Computed values

Q: What does PET-MAD, by classical dynamics give for AlBO₃ (aluminium orthoborate) in C2/c (element: O, temperature: 1200, vacancies: 2) (remark: an upper limit)?
A: The log₁₀ of the oxygen self-diffusion coefficient (or its upper limit) from molecular dynamics with a universal machine-learning potential at 1200 K with 2% of O sites vacant is -8.20 cm²/s and the log₁₀ σ_O (ionic, 1200 K, 2% of O sites vacant, universal-potential MD, value or upper limit) is -2.54 S/cm.